Calculated properties

Formula  Space group  Case  Theory  Remark  Result
an N vacancy near the interface of Si3N4 on the polar faces of Al0.25Ga0.75N  -  5.0 Å into the amorphous Si3N4 from interface 1, the metal face, (0001), of Al0.25Ga0.75N against Si3N4, at a site bonded to 3 Si  HSE06  one site in one model; the carrier is trapped on other atoms nearby  M_tot (spin) for charge state +2 1 Bohr magnetons; minimum silicon–silicon separation across the vacancy in the +2 charge state 2.26 Å; peak single-atom spin from Hirshfeld population analysis, on N, in the +2 charge state 0.68 Bohr magnetons
the second intermediate in the aqueous cleavage of the Ge-O bond of Ge(OGeH3)2(OH)-OGeH3 (a cluster model of GeO2) by H3PO4  -  3 further explicit waters, etchant at 1 mol/L, associative path; at this point: adduct  ωB97M-V/SMD//B3LYP-D4  -  WBI(Ge–O_leaving) 0.42; net atomic charge of the germanium centre from intrinsic atomic orbitals 1.71 e; IAO partial charge of the leaving oxygen atom -0.78 e
layered hexagonal (held flat) ZnO with Na on 8.33% of the cation sites and Ga on 8.33% of the cation sites  -  stress-free, one quasi-random Zn40Na4Ga4O48 cell  LDA  not checked against measurements  total energy relative to the wurtzite structure 79.0 meV per formula unit
germanium  Fd-3m  interstitial Na at the perfect screw dislocation, Burgers vector 1/2⟨110⟩, line along ⟨110⟩, core structure: glide set, reconstructed with a double period, one defect per 16.1 Å of line  r2SCAN  this method missed its lab check in Si; the clean core has a lower form, which was corrected for; the clean dislocation would itself be charged  defect–dislocation binding energy for q = +1, positive for attraction 1.10 eV
reaction Rh(acac)(cod)* → Rh(cyclo[CH2CH2CHCHCH2CHCHCH])(acac)* + H* on Rh(211) precovered with 1.1 acac per nm²  -  1.78 nm² cell, acac: acetylacetonate, cod: 1,5-cyclooctadiene  harmonic transition-state theory on RPBE//rev-vdW-DF2  may be too fast, as any rise to the separated fragments isn't counted; the reactant is unbound in this method, so this means little  decadic logarithm of the forward rate coefficient in s⁻¹ at 200 °C 7.4; decadic logarithm of the forward rate coefficient in s⁻¹ at 300 °C 8.4; decadic logarithm of the forward rate coefficient in s⁻¹ at 400 °C 9.1
Ge-doped InGaZnO4 (R3m, 4% of Ga sites, 4.9×10²⁰ cm⁻³)  -  non-SOC calculation, crystal with distinct Ga and Zn layers, ordered array of charge-neutral dopants, undoped lattice constants from r2SCAN  TASK on r2SCAN geometries  not checked against measurements  height of the Fermi level above the conduction band bottom for rigid-band doping of the pure crystal to the same free-electron density 0.714 eV; N(EF) of the undoped host with rigid bands filled to the same electron concentration 1.2e+21 per eV per cm³
Hf0.5Zr0.5O2/SiO2 on Si(001)  -  O atom (bonded to 1 H at 0.97 Å, 1 Si at 1.68 Å and 1 Zr at 2.36 Å; bonded to the added H; 0.3 Å into the amorphous Hf0.5Zr0.5O2 from the SiO2/Hf0.5Zr0.5O2 interface nearest the channel's lower face) at interstitial H (charge +1; 1.0 Å into the amorphous Hf0.5Zr0.5O2 from the SiO2/Hf0.5Zr0.5O2 interface nearest the channel's lower face) in a stack  PBEsol ΔSCF on HSE06 geometries  atoms' shifts narrowly missed their lab check; one small model of the interface; a final state kept from drawing electrons into an empty level; includes this model's interface dipole  O 1s binding energy shift with respect to the average peak position within the amorphous SiO2 on top of the channel without the defect 1.87 eV; initial-state part of the O 1s shift relative to the mean line inside the amorphous SiO2 on the channel's upper face without the defect 1.78 eV; final-state (screening) part of the O 1s shift relative to the mean line inside the amorphous SiO2 on the channel's upper face without the defect 0.09 eV
titanium carbide  Fm-3m  vacancy-mediated migration of Ge, C-site species + V_C pair, chemical-potential range cut off by elemental precipitation or spontaneous vacancies, stability against other compounds not imposed  optB86b-vdW on r2SCAN geometries  the same calculation in r2SCAN missed its lab check; diffusion in real samples may be far faster  activation energy of diffusion with equilibrium vacancies, Ti-rich 2.57 eV; activation energy of diffusion with equilibrium vacancies, C-rich 3.43 eV
OH- and H-capped Si0.5Ge0.5(100) (each dimer's Si bearing OH, its Ge bearing H, on alternate sides of the row)  -  etch step (*GeH)(*Si)2Si(OH) + HBr(g) → (*GeH)(*Si)SiBr(OH) + *SiH (HBr breaking the Si-Si back bond), site Si initially bonded to O (1.66 Å), Si (2.35 Å), Si (2.37 Å) and Ge (2.47 Å), 1.22 nm² cell  r2SCAN+rVV10  one random arrangement of the alloy  zero-point correction to the adsorption energy before reaction 0.05 eV
a-In–Ga–Zn–O with cation ratio In:Ga:Zn = 1:3:2  -  Zn atom (bonded to 4 O at 1.94 to 2.15 Å), defect-free, melt-quenched sample 8  HSE06 on r2SCAN geometries  such values missed their lab check; a learned potential made the glass  ⁶⁷Zn NQCC (C_Q) 23.6 MHz
Ga7AlAs8  F-43m  Ir substitutional on Al (Ir_Al), alloy with ordered site occupancies  G0W0@r2SCAN + r2SCAN relaxation energies  spin-orbit coupling matters here, and is left out; less sure for a partly filled d or f shell; a lower state may be missing; not converged with the cell's size; not checked against measurements  (+1/0) thermodynamic transition level above the valence band edge 0.71 eV; (0/−1) thermodynamic transition level above the valence band edge 1.12 eV
Pca2₁ Hf0.5Zr0.5O2 with 12.5% Ho on cation sites, compensated by vacancies on 3.12% of O sites  -  fully relaxed, one Hf14Zr14Ho4O62 SQS, uniform switching through the tetragonal P4_2/nmc structure  r2SCAN+rVV10  not checked against measurements; the reversed state isn't stable  barrier height to the tetragonal (t) phase 19.7 meV per formula unit